Computed values

When Zr2O3Te (Pcca) is calculated with r²SCAN+rVV10, the energy above the convex hull of competing phases is 33 meV atom⁻¹. When monoclinic MgLaSiO<sub>4</sub>F (C2/c, No. 15) is calculated with r²SCAN, the mass density is 4.68 g/cm³ and the E<sub>coh</sub> per atom is 6.33 eV per atom. When rhombohedral Fe<sub>12</sub>Na<sub>12</sub>Te<sub>7</sub>SeO<sub>48</sub> (R-3, No. 148) is calculated with HSE06, the calculated E<sub>gap</sub> is 3.67 eV. When the (001) facet of orthorhombic SiAsS (Pnna, No. 52) (against: water) is calculated with r²SCAN+rVV10, the semilocal ionisation potential IP = E<sub>vac</sub> − E<sub>V</sub> is 5.95 eV and the electron affinity E<sub>ea</sub> calculated with a semilocal XC functional is 3.62 eV. We ran r²SCAN on the (110) facet of cubic TaFeRu<sub>2</sub> intermetallic (Fm-3m, No. 225) and found that its γ<sub>surf</sub> is 2.80 J m-2. When the (100) facet of monoclinic Ti<sub>2</sub>HfBi<sub>2</sub>Na<sub>2</sub>O<sub>10</sub> (P2<sub>1</sub>/c, No. 14) (against: CdTe) is calculated with band alignment (HSE06, as a correction to r²SCAN+rVV10), the ΔE<sub>c</sub> relative to CdTe (HSE06, most stable surface) is 2.49 eV, the HSE06 valence band offset (hole barrier) from CdTe at the most stable surface is -0.21 eV and the HSE06 min(CBO, VBO) vs. CdTe is -0.21 eV. We ran r²SCAN on rhombohedral sodium lithium titanium boride NaLi<sub>2</sub>Ti<sub>6</sub>B<sub>14</sub> (R-3m, No. 166) and found that its magnetic moment is 0.00 μB/atom. When Sc2SiSb (Cmcm) is calculated with PBEsol, the B<sub>0</sub> is 83 GPa. We ran r²SCAN on Ba2CaTeO6 (Fm-3m) and found that its calculated E<sub>gap</sub> is 4.17 eV. When rhombohedral Ge<sub>5</sub>O<sub>25</sub>As<sub>6</sub> (R-3c, No. 167) is calculated with G0W0 with spin-orbit coupling, the calculated E<sub>gap</sub> is 6.06 eV. When monoclinic magnesium fluoride MgF<sub>2</sub> (P2/m, No. 10) is calculated with PBEsol, the magnetic moment is 0.00 μB/atom. When TaNiGa (Cmcm) is calculated with r²SCAN, the magnetic moment is 0.28 μB/atom. When Li on Be's site in Be2SeS (I-42d) is calculated with r²SCAN, against HSE06's band edges, the depth of the impurity acceptor level above the top of the valence band is 0.67 eV and the deepest defect level measured from the nearest band edge is 0.67 eV. When trigonal ordered K<sub>1.5</sub>Li<sub>2.5</sub>Bi (P-3m1, No. 164) is calculated with PBEsol, the modulus of elasticity in shear is 5 GPa and the tensile modulus is 14 GPa. We ran r²SCAN+rVV10 on monoclinic ordered InAs<sub>0.125</sub>P<sub>0.875</sub> (Pm, No. 6) and found that its V/N is 25.8 Å^3/atom. We ran r²SCAN on cubic strontium niobium oxide Sr<sub>3</sub>Nb<sub>4</sub>O<sub>12</sub> (Im-3, No. 204) and found that its modulus of elasticity in shear is 106 GPa and its tensile modulus is 266 GPa. When triclinic Nd<sub>7</sub>CO<sub>10</sub> (P-1, No. 2) is calculated with r²SCAN (remark: 4f levels left out), the calculated E<sub>gap</sub> is 3.88 eV. We ran r²SCAN on trigonal Ti<sub>2</sub>Fe<sub>3</sub>Sn intermetallic (P-3m1, No. 164) and found that its mass density is 7.31 g/cm³, its E<sub>coh</sub> per atom is 4.60 eV per atom and its electronic density of states at the Fermi level N(E<sub>F</sub>) is 0.638 per eV per atom. We ran r²SCAN on the (110) facet of cubic silver tantalum telluride Ag<sub>3</sub>TaTe<sub>4</sub> (P-43m, No. 215) and found that its γ<sub>surf</sub> is 0.37 J m-2. We ran r²SCAN on orthorhombic vanadium gold boride VAuB (Cmcm, No. 63) and found that its ΔH<sub>f</sub> is -0.44 eV per atom. When Hf8Hg3B4Bi5 (P-6m2) is calculated with r²SCAN+rVV10, the mass density is 12.03 g/cm³, the E<sub>coh</sub> per atom is 5.14 eV per atom and the electronic density of states at the Fermi level N(E<sub>F</sub>) is 0.33 per eV per atom. We ran r²SCAN+rVV10 on trigonal aluminum telluride Al<sub>2</sub>Te<sub>3</sub> (P-3m1, No. 164) and found that its ΔH<sub>f</sub> is -0.49 eV per atom. When Al2Te3 (phase not stated) is measured, the formation enthalpy is -78 kcal/mol (298 K, combustion microbomb calorimetry). When triclinic lithium nickel tungsten oxide LiNi<sub>3</sub>W<sub>4</sub>O<sub>16</sub> (P-1, No. 2) is calculated with r²SCAN+U, the ΔH<sub>f</sub> is -1.95 eV per atom. When Na6SrBr8 (Fm-3m) is calculated with r²SCAN+rVV10, the modulus of elasticity in shear is 12 GPa and the tensile modulus is 30 GPa.